Mg17AgAl11 (Cm) by DFT (r2SCAN) -> mean Mg Bader volume 8.2 Å3, mean Ag Bader volume 39.8 Å3, mean Al Bader volume 35.4 Å3
Co3CuSb12 (R-3) by DFT (r2SCAN) -> mean Co Bader volume 13.8 Å3, mean Cu Bader volume 14.6 Å3, mean Sb Bader volume 27.1 Å3
CuAu₄ZnAl₂ (R-3m) by DFT (r2SCAN) -> mean Cu Bader volume 11.3 Å3, mean Au Bader volume 21.9 Å3, mean Zn Bader volume 11.1 Å3, mean Al Bader volume 6.7 Å3
C22H24CuN4O4 (P-1) by r2SCAN+rVV10 -> mean N Bader volume 13.3 Å3, mean H Bader volume 6.4 Å3, mean Cu Bader volume 12.0 Å3, mean C Bader volume 9.0 Å3, mean O Bader volume 16.7 Å3
MnP-type molybdenum monoarsenide by DFT (r2SCAN) -> mean Mo Bader volume 14.6 Å3, mean As Bader volume 17.9 Å3
Rb₂Ac₂HfS₆ (C2/m) by r2SCAN+rVV10 -> mean Rb Bader volume 29.4 Å3, mean Ac Bader volume 25.1 Å3, mean Hf Bader volume 12.7 Å3, mean S Bader volume 35.2 Å3
PH4Br (P4/nmm) by r2SCAN+rVV10 -> mean P Bader volume 8.7 Å3, mean H Bader volume 8.0 Å3, mean Br Bader volume 35.5 Å3
Zr₈CuAg₃ (P4/mmm) by DFT (r2SCAN) -> mean Zr Bader volume 19.0 Å3, mean Cu Bader volume 19.9 Å3, mean Ag Bader volume 24.1 Å3
ZrPdGa (P6₃/mmc) by DFT (r2SCAN) -> mean Zr Bader volume 14.5 Å3, mean Pd Bader volume 20.6 Å3, mean Ga Bader volume 16.2 Å3
Ni₉Ga₂As (P4/mmm) by DFT (r2SCAN) -> mean Ni Bader volume 10.8 Å3, mean Ga Bader volume 10.9 Å3, mean As Bader volume 13.8 Å3
FrBe2(BO3)F2 (R32) by DFT (r2SCAN) -> mean Fr Bader volume 40.4 Å3, mean Be Bader volume 1.4 Å3, mean B Bader volume 1.7 Å3, mean O Bader volume 15.6 Å3, mean F Bader volume 16.6 Å3
Y₁₁Ta₅O₂₈ (Pm) by DFT (r2SCAN) -> mean Y Bader volume 12.4 Å3, mean Ta Bader volume 10.1 Å3, mean O Bader volume 13.7 Å3
Y₃Zn (Cmcm) by DFT (r2SCAN) -> mean Y Bader volume 24.6 Å3, mean Zn Bader volume 35.7 Å3
BaAg₄Al₄ (P4₂/nmc) by DFT (r2SCAN) -> mean Ba Bader volume 25.9 Å3, mean Ag Bader volume 25.7 Å3, mean Al Bader volume 13.7 Å3
InAlN₂ (I-42d) by DFT (r2SCAN) -> mean In Bader volume 14.6 Å3, mean Al Bader volume 3.9 Å3, mean N Bader volume 16.2 Å3
KPuO₃Cl (Cmcm) by r2SCAN+U -> mean K Bader volume 20.3 Å3, mean Pu Bader volume 14.9 Å3, mean O Bader volume 15.8 Å3, mean Cl Bader volume 33.9 Å3